First-principles data

## Tl2BaF4 [I4/mmm]
r2SCAN+rVV10 results
calculated offset of the lowest direct gap above the band gap Eg in a free-standing single layer: 0.32 eV
isolated-layer ionization energy IE (work function if metallic): 6.10 eV
vacuum level difference across the freestanding monolayer: 0.00 eV
calculated band gap increase from bulk to freestanding monolayer: 0.92 eV
net sheet magnetisation of a free-standing layer: 0 μB per nm²